Simulation summary

Within r2SCAN+rVV10//rev-vdW-DF2, MoCp(CO) adsorbed on Mo(321) (remark: the same calculation in rev-vdW-DF2 missed its lab check) is found to have a formation energy taking Mo(s), CH₄(g), H₂O(g) and H₂(g) as the reference states of 4.40 eV.